Simulation summary

Q: What does HSE06+rVV10 on r²SCAN+rVV10 geometries give for single Ca atom on freestanding 1T-HfS2 monolayer with one S vacancy in the top S layer (at its adsorption site for approach from above, sheet supercell of 47 atoms) (remark: the spin state depends on the k-mesh)?
A: The HOMO level, with the atom-side vacuum level as zero is -4.24 eV and the E_LUMO vs. vacuum level on the side with the atom is -3.96 eV.

Q: What does r²SCAN+rVV10 give for one Ca atom on defect-free freestanding single-layer 1T-ZrS2 (landing site, 48 atoms in the sheet supercell) (remark: the spin state depends on the k-mesh)?
A: The HOMO level, with the atom-side vacuum level as zero is -4.20 eV and the E_LUMO vs. vacuum level on the side with the atom is -4.11 eV.

Task: estimate the HSE06+rVV10 on r²SCAN+rVV10 geometries result for one Cs atom on free-standing monolayer h-BN with a six-atom hole (one ring) (where it lands, in a periodic sheet of 66 atoms).
Answer: HOMO level, with the atom-side vacuum level as zero -4.05 eV and E_LUMO vs. vacuum level on the side with the atom -2.09 eV

Q: What does HSE06+rVV10 on r²SCAN+rVV10 geometries give for one Re atom on free-standing monolayer 1H-WSe2 with a vacancy of one W and all its six Se neighbours (where it lands, in a periodic sheet of 74 atoms)?
A: The HOMO level, with the atom-side vacuum level as zero is -5.63 eV and the E_LUMO vs. vacuum level on the side with the atom is -4.78 eV.

Q: What does HSE06+rVV10 on r²SCAN+rVV10 geometries give for single Pb atom on freestanding 1T-HfSe2 monolayer with one Se vacancy in the top Se layer (at its adsorption site for approach from above, sheet supercell of 47 atoms) (remark: the spin state depends on the k-mesh)?
A: The HOMO level, with the atom-side vacuum level as zero is -4.89 eV and the E_LUMO vs. vacuum level on the side with the atom is -4.63 eV.

Q: What does r²SCAN+rVV10 give for one Sr atom on free-standing single-layer 1H-MoS2 with 3 vacant S columns around one ring (landing site, 75 atoms in the sheet supercell)?
A: The HOMO level, with the atom-side vacuum level as zero is -4.80 eV and the E_LUMO vs. vacuum level on the side with the atom is -4.08 eV.

Q: What does r²SCAN+rVV10 give for one Pb adatom on free-standing monolayer 1H-MoS2 with one Mo replaced by Re (landing site, 81 atoms in the sheet supercell) (remark: the spin state depends on the k-mesh)?
A: The HOMO level, with the atom-side vacuum level as zero is -4.30 eV and the E_LUMO vs. vacuum level on the side with the atom is -4.14 eV.

Task: estimate the r²SCAN+rVV10 result for one V atom on free-standing monolayer 1H-WSe2 with two neighbouring empty Se columns (where it lands, in a periodic sheet of 77 atoms).
Answer: HOMO level, with the atom-side vacuum level as zero -4.88 eV and E_LUMO vs. vacuum level on the side with the atom -4.32 eV

Task: estimate the r²SCAN+rVV10 result for one Cd atom on free-standing pristine monolayer GaSe (where it lands, in a periodic sheet of 64 atoms).
Answer: HOMO level, with the atom-side vacuum level as zero -5.52 eV and E_LUMO vs. vacuum level on the side with the atom -3.50 eV

Task: estimate the r²SCAN+rVV10 result for Cs single atom + V_S(top) + V_S(bottom), nearest pair, in free-standing 1T-PtS2 monolayer (landing site, 46 atoms in the sheet supercell).
Answer: HOMO level, with the atom-side vacuum level as zero -4.48 eV and E_LUMO vs. vacuum level on the side with the atom -3.91 eV

Q: What does r²SCAN+rVV10 give for free-standing monolayer 1H-MoS2 at 2% biaxial tension with two S vacancies, one in each face and as close as possible, plus one adsorbed Pt atom (landing site, 79 atoms in the sheet supercell)?
A: The HOMO level, with the atom-side vacuum level as zero is -5.83 eV and the E_LUMO vs. vacuum level on the side with the atom is -4.84 eV.